First-principles data

Formula; Symmetry; Method; Bulk modulus B0 [GPa]
CoGe; No. 221; DFT (PBEsol); 177
MnFe₃Pt₂Co₂; No. 47; PET-OMat-S (machine-learned potential); 118